Formula; Method; Remark; E_TS − E_IS, with the adsorbed reactant as initial state [eV]
reaction Rh(C2H4)2(Cp)* → Rh(C2H4)2* + (Cp)* on Rh(100); optB88-vdW//rev-vdW-DF2; "the same calculation in rev-vdW-DF2 missed its lab check; an adsorbate's ring lies on the surface, and has nearly left its metal; the barrier may be too low, as DFT didn't follow the whole path"; 0.12